DFT results

HSE06 predicts that Cd4ZnS4Te (I-4m2) has a heat of formation of -0.74 eV/atom.